compound; system; functional; remark; result
defect-free freestanding graphene with one Ar atom on it; translocation transition state; r²SCAN+rVV10; bonds of the sheet break open; "wavenumber of the guest's highest vibration in the harmonic approximation (sheet immobilised) 469 cm-1; harmonic frequency of the adsorbate's 2nd highest mode (frozen substrate) 286 cm-1"
free-standing h-BN monolayer with one H2S molecule on it and a four-atom pore (one N and its three neighbours removed) whose 6 edge atoms are replaced by O; translocation transition state; r²SCAN+rVV10; -; "wavenumber of the guest's highest vibration in the harmonic approximation (sheet immobilised) 2856 cm-1; harmonic frequency of the adsorbate's 2nd highest mode (frozen substrate) 2847 cm-1; wavenumber of the guest's 3rd highest vibration in the harmonic approximation (sheet immobilized) 1261 cm-1; ω_harm of the guest (frozen membrane, 4th highest mode) 516 cm-1; ω_harm of the guest (frozen membrane, 5th highest mode) 414 cm-1; ω_harm of the guest (frozen membrane, 6th highest mode) 397 cm-1"